Simulation summary

- a free-standing (110) film of 12 cation layers cut from tetragonal (P42/nmc) ZrO2, indexed on a 3.6 × 3.6 × 5.2 Å cell, bare: PBEsol on r2SCAN+rVV10 geometries (remark: not checked against measurements) relative energy of the parent bulk polymorph, referenced to bulk monoclinic P21/c 78.7 meV per cation
- free-standing (101) slab of tetragonal (P42/nmc) HfO2 with 5 cation layers, 3 adsorbed H2O per face per 45 Å² surface unit cell, indices based on a 3.6 × 3.6 × 5.2 Å unit cell: r2SCAN on r2SCAN+rVV10 geometries (remark: not checked against measurements) relative energy of the parent bulk polymorph, referenced to bulk monoclinic P21/c 147.5 meV per cation
- free-standing (110) slab of tetragonal (P42/nmc) Hf0.5Zr0.5O2 with 6 cation layers, top and bottom each with 1 replacement(s) of one O by 2 F per 26 Å² cell, alternating atomic layers of Hf and Zr, (hkl) in the 3.6 × 3.6 × 5.2 Å setting: PBEsol on r2SCAN+rVV10 geometries (remark: not checked against measurements) relative energy of the parent bulk polymorph, referenced to bulk monoclinic P21/c 106.6 meV per cation